Computed values

At the vdW-DF2 level, intermetallic MnFe2Pt2Ni(110) [P4/mmm, no. 123] (7.6 Å thin film) (remark: not the ground state) shows a total magnetic moment per atom of 1.9 Bohr magnetons per atom. According to PBEsol, intermetallic CrPt(101) [P4/mmm, no. 123] (13.0 Å thin film) (remark: not the ground state; doubtful: the cells may be in different spin or electronic states, so their differences needn't come from the stated change) has a total magnetic moment per atom of 0.1 Bohr magnetons per atom. According to PBEsol, Gd3Ag3Si2Ge [P-62m] has a total magnetic moment per atom of 2.3 Bohr magnetons per atom. According to r2SCAN, Fe8Sn [I4/mmm] (remark: doubtful: it relaxed to a cell whose proportions differ from the given one's by over 8%) has a total magnetic moment per atom of 2.4 Bohr magnetons per atom.